First-principles data

When O substituting for C in 2H-SiC (P63mc) (1 in 18) is calculated with TPSS, the onset of strong absorption (10 per μm) is 1.086 eV, the reflectance at 589 nm is 20.46 %, the refractive index at 589 nm is 2.620, the extinction coefficient at 589 nm is 0.267, the refractive index at 193 nm is 3.604 and the extinction coefficient at 193 nm is 2.055. When monoclinic Lu₄Te₃SO₃ (C2) is calculated with GGA-PBEsol (remark: doubtful: the k-mesh, or the interpolation on it, may be too coarse), the onset of strong absorption (10 per μm) is 0.838 eV, the reflectance at 589 nm is 21.66 %, the refractive index at 589 nm is 2.631 and the extinction coefficient at 589 nm is 0.499.